{"compound": "otherwise hydrogen-terminated Si(001) 2x1 surface", "system": "reaction GeH3Cl(g) → GeH3* + Cl* (dissociative adsorption) at neighbouring atoms of two dimers in one row (bare Si and bare Si), surface supercell of 2.36 nm²", "method": "r²SCAN+rVV10", "new Ge-Si bond length in the product [angstrom]": 2.38, "new Cl-Si bond length in the product [angstrom]": 2.09}